Mg4Ag5Ga2 [P2/m, monoclinic] was studied in DFT (r2SCAN), where its imaginary part of the dielectric constant due to interband transitions at 3 eV equals 6.9 and its imaginary part of the dielectric constant due to interband transitions at 5 eV equals 2.5.
Within r2SCAN shifted to the HSE06 gap, Ce2PuS6 [Immm] is found to have a theoretical optical absorption onset relative to Eg of 0.33 eV, a direct optical absorption onset E_onset at 10 μm⁻¹ of 1.88 eV, an optical absorption coefficient for vertical transitions at a wavelength of 589 nm of 35 per μm and a theoretical maximum power conversion efficiency of a 0.5 μm thick solar cell from direct absorption of 23.2 %.
Sc2MgNbC [P4/mmm, tetragonal] was studied in DFT (r2SCAN), where its atomic volume equals 18.1 Å3/atom.
Ag3(AsF6)I2 [C2/m, monoclinic] was studied in r2SCAN+rVV10, where its distance between the nearest arsenic and fluorine atoms equals 1.74 Å and its distance between the nearest silver and iodine atoms equals 2.67 Å.
C9H7NS [P212121] was studied in r2SCAN+rVV10, where its energy offset between the first and second valence bands equals 0.00 eV.
KBe3NiF9 [P-6c2] was studied in r2SCAN+U shifted to the HSE06 gap, where its zero-frequency electronic refractive index equals 1.36, its electronic dielectric constant equals 1.86, its real refractive index (589 nm) equals 1.37, its optical anisotropy Δn in the long-wavelength limit equals 0.003, its refractive-index anisotropy at 589 nm equals 0.003 and its Abbe number equals 110.
Within r2SCAN shifted to the HSE06 gap, AcBeThN3 [P21/m, monoclinic] is found to have a zero-frequency electronic refractive index of 2.58, an electronic dielectric constant of 6.64, a real refractive index (589 nm) of 2.81, an optical anisotropy Δn in the long-wavelength limit of 0.096, a refractive-index anisotropy at 589 nm of 0.149 and a direct optical absorption onset E_onset at 1 μm⁻¹ of 2.17 eV.
Rb3NpO4 [P2/c, monoclinic] was studied in r2SCAN shifted to the HSE06 gap, where its zero-frequency electronic refractive index equals 1.80, its electronic dielectric constant equals 3.25, its real refractive index (589 nm) equals 1.84, its optical anisotropy Δn in the long-wavelength limit equals 0.114, its refractive-index anisotropy at 589 nm equals 0.132 and its Abbe number equals 22.
C12H23NO4 [Cc] was studied in r2SCAN+rVV10, where its atomic volume equals 7.9 Å3/atom.
Within DFT (r2SCAN), KScSiS4 [P21, monoclinic] is found to have an E_above_hull of 21 meV/atom, a cohesive energy of 4.57 eV/atom and a density of 2.45 g/cc.
FePdCl6 [C2/c, monoclinic] was studied in hybrid DFT (HSE06), where its theoretical band gap equals 1.87 eV.
francium chloride [Pm-3m, cubic] was studied in r2SCAN+rVV10, where its theoretical minimum direct band gap equals 5.36 eV, its theoretical Eg^SOC equals 5.20 eV and its theoretical lowest direct bandgap including spin-orbit interaction equals 5.20 eV.